Calculated properties

We ran DFT (LDA) on Sr4MgCdP2As2 (Pm) and found that its formation energy is -0.97 eV/atom.

We ran DFT (r2SCAN) on InO3Sb (No. 160) and found that its formation energy is -1.60 eV/atom.

When HfAg3S4 (P-43m) is calculated with hybrid DFT (HSE06), the formation energy is -0.58 eV/atom.

We ran DFT (PBEsol) on Mg3Cu2 (P-3m1) and found that its formation energy is 0.00 eV/atom.

When Hf4Ru (No. 87) is calculated with DFT (LDA) (remark: doubtful: it includes the strain energy of another functional's geometry), the formation energy is -0.25 eV/atom.

We ran hybrid DFT (HSE06) on LaAgF4 (P4/mmm) and found that its formation energy is -3.27 eV/atom.

When Al5Pt4Rh (No. 83) is calculated with TPSS (remark: doubtful: it includes the strain energy of another functional's geometry), the formation energy is -0.95 eV/atom.

When RuSi (phase not stated) is measured, the formation enthalpy is -67 kJ/mol (298 K). We ran DFT (PBEsol) on RuSi (Immm) and found that its formation energy is -0.64 eV/atom.

We ran HSE06+D3(BJ) on CaMnAs (P4/nmm) (remark: doubtful: it includes the strain energy of another functional's geometry) and found that its formation energy is -0.78 eV/atom.

When Co7Ir (No. 225) is calculated with rMS-RPBEl, the formation energy is -0.02 eV/atom.

When RhCo4 (R-3m) is calculated with r2SCAN+rVV10 (remark: doubtful: it includes the strain energy of another functional's geometry), the formation energy is 0.03 eV/atom.

When Ta2Ti3Ir (R-3m) is calculated with DFT (r2SCAN), the formation energy is -0.40 eV/atom.